r2SCAN predicts that the (10-14) facet of ScIn(BO3)2 (space group R-3, #148) (top layer 2 O, then ScInB2O2, from the bulk band edges) has an ionization potential of 7.56 eV.
r²SCAN+U predicts that the (010) facet of InMoO4 (space group Cmmm, #65) (top layer O, then InMoO2, from the bulk band edges) has an ionization potential of 6.32 eV.